Simulation summary

## Ag4AlGa3Te8 (C2)
SevenNet-l3i5 (machine-learned potential) results
B0: 39 GPa

## W2Mo2Ni (P1)
EAM (force field) results
B0: 236 GPa

## IrCoZn2 (P4/mmm)
MACE-MPA-0 (machine-learned potential) results
remark: doubtful: it relaxed to a cell whose proportions differ from the given one's by over 8%
B0: 167 GPa

## BaSrScFeO6 (F-43m)
MACE-MPA-0 (machine-learned potential) results
B0: 117 GPa